Calculated properties

| crystal | space group | system | functional | remark | result |
|---|---|---|---|---|---|
| ordered Cd0.75Hg0.25TlCl | I-42m | under biaxial strain of +2.4% in the (001) plane | PBEsol | doubtful | density of states within about 0.4 eV of the Fermi energy 0.093 states/eV per atom |
| WRh7 | Fm-3m | - | r2SCAN | - | volume 14 A^3/atom |